DFT results

Formula  Symmetry  Case  Theory  Result
cubic rubidium magnesium hydride  -  Ba_Rb, site fraction 1/8  DFT (PBEsol)  a-axis length 4.096 angstrom; ⟨d_NN⟩ (dopant site, 12-fold coordination) 2.789 angstrom; change in cell volume per atom 2.189 %
MoVSeTe3  P3m1  P_Te (site 1 of 3), site fraction 1/12  r2SCAN+D3(BJ)  a-axis length 3.502 angstrom; c-axis lattice parameter 13.39 angstrom; ⟨d_NN⟩ (dopant site, 3-fold coordination) 2.376 angstrom; change in cell volume per atom -2.066 %